Formula & Space group & Case & Functional & Remark & Result \\
\hline
WSi2 & - & (4 3 -1) surface, C11b structure, unreconstructed, vicinal to (110), third lowest-energy edge termination in PBEsol at midway chemical potentials, whose least coordinated atom is W with 5 neighbours, with 1 fewer Si atom per period than the crystal and its terraces would have & RPBE on rescaled PBEsol geometries & not checked against measurements & surface energy (chemical potentials midway between the pure elements' limits) 2.5 J/m^2 \\
antipolar Pbca Hf$_{0.5}$Zr$_{0.5}$O$_2$ (010) slab in vacuum (6 cation layers) & - & indexed using lattice parameters 10.0, 5.2 and 5.1 Å, alternating planes of hafnium and zirconium, uptake of 2 HF per 51 Å² cell on each face & LDA on r²SCAN+rVV10 geometries & not checked against measurements & surface energy (mean of both faces, relative to the crystal and free HF at 0 K) 0.1 J/m^2; excess energy over the bulk monoclinic (P21/c) polymorph and free HF molecules at 0 K 60.4 meV per cation; relative energy of the parent bulk polymorph, referenced to bulk monoclinic P21/c 26.8 meV per cation \\
isolated slab with 8 metal-atom layers built from bulk non-polar Pbcn HfO$_2$ in the (011) orientation & - & hkl in the 4.9 × 5.7 × 5.2 Å cell setting, 3 H$_2$O/38 Å² adsorbed on each face & r²SCAN on r²SCAN+rVV10 geometries & the same calculation in r2SCAN+rVV10 missed its lab check & surface energy (mean of both faces, relative to the crystal and free H2O at 0 K) -0.2 J/m^2; E$_{ads}$ per H$_2$O on the clean slab (negative if exothermic) -1.582 eV \\
freestanding TiO$_2$ thin film with (100) surfaces and 6 cation layers derived from the orthorhombic α-PbO$_2$-type structure (Pbcn) & - & hkl in the 4.5 × 5.5 × 4.9 Å cell setting, 1 HF/27 Å² adsorbed on each face & LDA on r²SCAN+rVV10 geometries & not checked against measurements & surface energy (mean of both faces, relative to the crystal and free HF at 0 K) 0.3 J/m^2; E$_{ads}$ per HF on the clean slab (negative if exothermic) -2.104 eV \\
unsupported ultrathin film of alpha-phase Ga$_2$O$_3$ (corundum, R$\bar{3}$c) consisting of 10 cation layers parallel to (10$\bar{1}$0) & - & hkl in the 5.0 × 5.0 × 13.4 Å cell setting, 3 HF/67 Å² adsorbed on each face & LDA on r²SCAN+rVV10 geometries & not checked against measurements & surface energy (mean of both faces, relative to the crystal and free HF at 0 K) 0.3 J/m^2; E$_{rel}$ (ref. bulk β C2/m + free HF, T = 0 K) 60.3 meV per cation; bulk polymorph energy of the parent structure relative to β (C2/m) -6.1 meV per cation; E$_{ads}$ per HF on the clean slab (negative if exothermic) -2.153 eV \\
TiN (titanium nitride) & Fm$\bar{3}$m, #225 & (331)-oriented surface, unreconstructed vicinal of Ti-terminated (111), edge termination second lowest in energy in PBEsol at midpoint chemical potentials, minimum coordination 2 (on Ti), Δn_N = −0.33 per period relative to crystal and terraces & r²SCAN+rVV10 on rescaled PBEsol geometries & not checked against measurements; run without spin, though a magnetic state lies lower & surface energy (chemical potentials midway between the pure elements' limits) 4.7 J/m^2 \\